| formula | symmetry | case | functional | remark | result |
|---|---|---|---|---|---|
| a single Ni adatom on Si(100)-(2×1), with one H on each dimer atom | - | - | HSE06//r²SCAN+rVV10 | the same calculation in r2SCAN+rVV10 missed its lab check on barriers; the adatom is metastable, as it's lower once it enters or rearranges the surface; it may sink or react before it hops; it lies within the top layers, so is no ordinary adatom; the saddle lies beneath the surface | hopping diffusion barrier in the easiest direction 0.691 eV |
| a-GaZnO (Ga:Zn = 1:1) | - | O atom (neighbours Ga at 1.81 Å (which has 4 O), Ga at 1.93 Å (5 O), Zn at 1.94 Å (4 O)), melt-quench model no. 2, without defects, 1 eV smearing, energy calibration from the experimental ZnO peak position | LAK with a full core hole on r²SCAN geometries | not checked against measurements; a learned potential made the glass | peak cross-section of the O K-edge absorption (1st of 2 peaks) 1.04 Mb; peak cross-section of the O K-edge absorption (2nd of 2 peaks) 0.84 Mb |
| polar orthorhombic hafnium(IV) oxide | No. 29 | defect pair of O-site N and Hf-site Ta, charge +2, at a 3-fold site of O, C1 symmetry, local vibrational mode: the only one | r2SCAN | may lie within the host's longitudinal optical band | share of the mode's kinetic energy (on the defect's N) 0.42; share of the mode's kinetic energy (on an O 1.55 Å from the defect's N) 0.34 |
| gas-phase dissociative ionization e⁻ + Sc(NHMe)3 → Sc(NHMe)2 + NHMe⁺ (rearranged) + 2 e⁻ | - | - | ωB97M-V//ωB97X-D3(BJ) | not checked against measurements | thermochemical threshold energy at 0 K 9.95 eV |
| a-InZnO (In:Zn = 1:3) | - | O atom (of those within 4 Å) whose 1s level changes most at an O vacancy holding one H (charge -1; with two electrons trapped on metals) | r2SCAN | such values missed their lab check; a learned potential made the glass; most sites may ionize in a larger cell; some sites aren't minima in HSE06; some sites include a lasting rearrangement of the glass; most sites are probably less stable than at charge +1 | size of the quadrupole coupling C_Q of ¹⁷O (mean over 27 sites) 3.43 MHz; size of the quadrupole coupling C_Q of ¹⁷O (lowest of 27 sites) 1.11 MHz; size of the quadrupole coupling C_Q of ¹⁷O (highest of 27 sites) 5.91 MHz; scatter (1σ) of the size of the quadrupole coupling C_Q of ¹⁷O (over 27 sites) 1.33 MHz; size of the quadrupole coupling C_Q of ¹⁷O (mean over the 3 sites where it's bonded to 2 In and 2 Zn) 1.90 MHz; size of the quadrupole coupling C_Q of ¹⁷O (mean over the 6 sites where it's bonded to 1 In and 2 Zn) 4.93 MHz |
| gaseous NbCl5(thf)⁺ | - | doublet, cation of: pentachloro(tetrahydrofuran)niobium | ωB97X-D3(BJ) | - | highest Hirshfeld spin population on one Cl atom 0.50; Hirshfeld spin population on the tetrahydrofuran ligand 0.00 |
| exchange reaction WBr5(g) + AlCl3(g) → WBr4Cl(g) + AlBrCl2(g) | - | - | collision-limit rate theory on ωB97M-V//ωB97X-D3(BJ) | not checked against measurements; no saddle was found, and the real rate may be far lower; strong spin-orbit coupling is left out | log10 of an upper bound on the reaction probability per collision (100 °C, high-pressure limit) -0.1; log10 of an upper bound on the reaction probability per collision (200 °C, high-pressure limit) -0.1; log10 of an upper bound on the reaction probability per collision (300 °C, high-pressure limit) -0.1; log10 of an upper bound on the reaction probability per collision (400 °C, high-pressure limit) -0.1 |
| silicon carbodiimide nitride | No. 41 | Si-site vanadium, for atomic reservoirs at Δμ(V) = -2.71 eV and Δμ(Si) = -2.98 eV, zero being the pure element | r²SCAN with HSE06 band edges | the host itself is unstable; the chemical potentials are unsure; an unsure finite-size correction; not checked against measurements | formation energy with Fermi level at valence band top (charge -3) 16.30 eV |
| a shorted capacitor of tetragonal (P4mm) PbTiO3 (001) on SrO-ended SrRuO3(001) and under Al(001) | - | 17 cation planes thick, ending in TiO2, cubic perovskite SrRuO3 and fcc Al strained to fit the film, abrupt single-domain model, polarized away from the top interface | LDA on r²SCAN+rVV10 geometries | the same calculation in HSE06 missed its lab check; an electrode reconstructed; carriers spilled into the film in r2SCAN+rVV10, so barriers and fields reflect a pinned band edge, not the interface | electron barrier (interface that the polarization points away from) -0.13 eV; electron barrier (interface that the polarization points toward) -0.19 eV; hole barrier (interface that the polarization points away from) 1.73 eV; hole barrier (interface that the polarization points toward) 1.79 eV |
| reaction SiH3N(CH3)2* → N(CH3)2* + SiH3* on Ni-terminated δ-Ni2Si(100) (axes b < a < c) precovered with 2.9 CH2CHCH2 per nm² | - | surface cell area 1.05 nm² | harmonic transition-state theory on r²SCAN+rVV10//rev-vdW-DF2 | the same calculation in rev-vdW-DF2 missed its lab check on clean surfaces' barriers; the barrier may be too high, as the path starts above the reactants' lowest state; the layer rearranges into a higher form than its reference, and a lower one may exist; may be too fast, as any rise to the separated fragments isn't counted | log10 of the reaction probability per collision from the gas (300 °C, if the layer doesn't block it) -1.1 |
| the reaction Sc(MeCp)* → Sc* + (MeCp)* on Sc/Si-terminated ScSi(010) (axes c < a < b) | - | - | rev-vdW-DF2 | the saddle has no imaginary mode on a rigid slab; DFT didn't follow the whole path | Sc-C distance in the transition state (breaking bond) 3.02 Å; net Bader charge on the adsorbate in the transition state -0.36 e; zero-point correction to the forward barrier 0.02 eV |
| amorphous In-Ga-Zn-O (In:Ga:Zn = 4:1:1) | - | Zn atom (bonded to 3 O; to 4 O without the defect; 1.69 Å from the defect) at an O vacancy (charge 0; the missing O was bonded to 2 In, 1 Ga and 1 Zn; nearest metals Zn at 1.7 Å, Ga at 1.7 Å, In at 2.4 Å, In at 2.4 Å and Ga at 3.3 Å) | LAK on r²SCAN geometries | such values missed their lab check; a learned potential made the glass; the sign means little, as η is near 1 | quadrupole coupling C_Q of ⁶⁷Zn 21.5 MHz |
| otherwise H-covered 4H-SiC(11-20) | - | reaction SiH2(g) + CH3* → CH2(SiH3)* (insertion in a surface bond) at a surface Si atom, a neighbouring C bears H, 1.07 nm² cell | r²SCAN+rVV10 | - | zero-point correction to the activation barrier (from the adsorbed state) -0.06 eV; zero-point correction to the transition-state energy (relative to the separated reactants) 0.01 eV; zero-point correction to the adsorption energy before reaction 0.07 eV; zero-point correction to the reaction energy (from the separated reactants to the product) 0.10 eV |
| a-Ga2O3 | - | O atom (bonded to 3 Ga; 2.82 Å from the defect) at an O vacancy holding one H (charge +1; as H on metal; the missing O was bonded to 3 Ga; nearest metals Ga at 1.8 Å, Ga at 2.1 Å, Ga at 2.4 Å, Ga at 3.2 Å and Ga at 3.5 Å) | LAK on r²SCAN geometries | such values missed their lab check; a learned potential made the glass | quadrupole coupling C_Q of ¹⁷O 6.19 MHz |
| interstitial H near the interface of SiO2 on the polar faces of 4H-SiC (model 3) | - | 2.0 Å into the amorphous SiO2 from interface 2, the C face, (000-1), of 4H-SiC against SiO2, bonded to 1 C at charge +1, bonded to 1 C at charge -1 | HSE06 | one site in one model; its depth differs with its charge | net spin moment (charge state +1) 0.00 μB; length of the H atom's shortest bond, to C (charge state +1) 1.113 Å; intrinsic atomic orbital (IAO) charge of the H atom (charge state +1) 0.25 e |
| a-GaZnO (Ga:Zn = 2:1) | - | O atom (bonded to 3 Ga; to 2 Ga and 1 Zn without the defect; 1.76 Å from the defect) at an O vacancy (charge +2; the missing O was bonded to 3 Ga; nearest metals Ga at 1.9 Å, Ga at 1.9 Å, Ga at 2.1 Å, Ga at 3.2 Å and Zn at 3.5 Å) | r2SCAN | such values missed their lab check; a learned potential made the glass; includes a lasting rearrangement of the glass | quadrupole coupling C_Q of ¹⁷O 5.29 MHz; field-gradient asymmetry η 0.39 |